Calculated properties

We ran r²SCAN+rVV10//rev-vdW-DF2 on Al(CH3)3 on O/Mo(110) at an O precoverage of 6.2 atoms/nm² (periodic surface cell of 1.12 square nanometres) (remark: the same calculation in rev-vdW-DF2 missed its lab check on clean surfaces; an adsorbed state may be short-lived) and found that its adsorption energy E_ads (negative = bound) is -1.62 eV and its change in adsorbate binding energy from the clean surface (positive = weakened, negative = strengthened) is 0.55 eV.

When Ir(acetylacetonato)3 on (111)-oriented Ir with predeposited B at an areal density of 23.0 atoms/nm² (1.61 nm² cell, acac: acetylacetonate) is calculated with RPBE//rev-vdW-DF2 (remark: the same calculation in rev-vdW-DF2 missed its lab check on clean surfaces; the layer has a lower arrangement that the search missed; the search may have missed a lower arrangement of the layer), the adsorption energy E_ads (negative = bound) is -0.24 eV.

We ran RPBE//rev-vdW-DF2 on SiCl3F* on NiSi(010) (Ni/Si termination, cell with b < a < c) (remark: the same calculation in rev-vdW-DF2 missed its lab check) and found that its adsorption energy E_ads (negative = bound) is 0.26 eV and its formation energy relative to HF(g), SiH4(g), HCl(g) and H2(g) is -2.95 eV.

We ran RPBE-D3//r²SCAN+rVV10 on Hf(NEtMe)4 adsorbed on bare GaN(10-10) (molecular adsorption, coverage 0.55 nm⁻²) (remark: not checked against measurements; partly dissociated, with a bond stretched by over 18%) and found that its adsorption energy (negative if bound) is -3.97 eV.

We ran RPBE//rev-vdW-DF2 on (CH3)3CNH2* on Rh(111) with C5H5 preadsorbed at 1.9 nm⁻² (periodic surface cell of 1.57 square nanometres) (remark: the same calculation in rev-vdW-DF2 missed its lab check on clean surfaces) and found that its adsorption energy E_ads (negative = bound) is 0.10 eV.

When Zr(NMe2)4 adsorbed on bare GaAs(110) (molecular adsorption, coverage 0.74 nm⁻²) is calculated with rev-vdW-DF2//r²SCAN+rVV10 (remark: the same calculation in r2SCAN+rVV10 missed its lab check), the adsorption energy (negative if bound) is -1.61 eV.

When SiH4 adsorbed on Si-terminated Mo3Si(110) precovered with 3.7 PF3 per nm² (1.35 nm² cell) is calculated with r²SCAN+rVV10//rev-vdW-DF2 (remark: the same calculation in rev-vdW-DF2 missed its lab check on clean surfaces; the layer rearranges into a higher form than its reference, and a lower one may exist), the adsorption energy E_ads (negative = bound) is -1.17 eV and the change in adsorbate binding energy from the clean surface (positive = weakened, negative = strengthened) is 0.35 eV.

We ran rev-vdW-DF2 on Ru(dmbd)(CO)3 adsorbed on Ru(0001) precovered with 7.5 CO per nm² (1.59 nm² cell, dmbd: 2,3-dimethylbutadiene) (remark: this method missed its lab check on clean surfaces) and found that its adsorption energy E_ads (negative = bound) is -3.32 eV.

We ran r²SCAN+rVV10 on CO adsorbed on hydroxylated monoclinic ZrO2(-111), with 2.3 terminal OH, 2.3 bridging OH and 2.3 H2O per nm² (coverage 0.75 per nm², intact) (remark: not checked against measurements) and found that its adsorption energy (negative if bound) is -0.49 eV.

When acetic acid adsorbed on diamond(111), with one H on each top C atom (coverage 1.14 per nm², intact) is calculated with RPBE-D3//r²SCAN+rVV10 (remark: not checked against measurements), the adsorption energy (negative if bound) is -0.26 eV.

When CF2 adsorbed on the α-quartz SiO2(0001) surface bearing 9.7 F atoms per nm² (molecular adsorption, coverage 0.70 nm⁻²) is calculated with RPBE-D3//r²SCAN+rVV10 (remark: not checked against measurements; at best metastable, as a reacted form is lower in r2SCAN+rVV10), the adsorption energy (negative if bound) is -0.11 eV.

When atomic Cl adsorbed on Si-terminated tetragonal WSi2(112) precovered with 2.4 O per nm² (1.24 nm² cell) is calculated with optB88-vdW//rev-vdW-DF2 (remark: the same calculation in rev-vdW-DF2 missed its lab check on clean surfaces; the surface itself rearranges; the layer has a lower arrangement that the search missed), the adsorption energy E_ads (negative = bound) is -3.99 eV and the change in adsorbate binding energy from the clean surface (positive = weakened, negative = strengthened) is -0.19 eV.

When CH3C(CH2)NH2 adsorbate on NiAl(100), Al-terminated is calculated with rev-vdW-DF2 (remark: this method missed its lab check), the adsorption energy E_ads (negative = bound) is -2.58 eV and the E_form (ref. CH4(g), NH3(g), H2(g)) is 0.66 eV.

We ran r²SCAN+rVV10//rev-vdW-DF2 on HN(CH3)2/Pt(111) (remark: the same calculation in rev-vdW-DF2 missed its lab check) and found that its adsorption energy E_ads (negative = bound) is -1.76 eV and its E_form (ref. CH4(g), NH3(g), H2(g)) is 0.36 eV.

When SiMe2(NMe2)2 adsorbed on θ-TaN(0001), with a full layer of NH in the places of the next N (molecular adsorption, coverage 1.12 nm⁻²) is calculated with rev-vdW-DF2 (remark: not checked against measurements; an idealized termination), the adsorption energy (negative if bound) is -0.54 eV.

When WF6 adsorbed on hydroxylated α-Al2O3(1-102), with 4.1 terminal OH and 4.1 bridging OH per nm² (coverage 0.82 per nm², intact) is calculated with RPBE-D3//r²SCAN+rVV10 (remark: not checked against measurements; a bond of the surface opens), the adsorption energy (negative if bound) is -1.78 eV.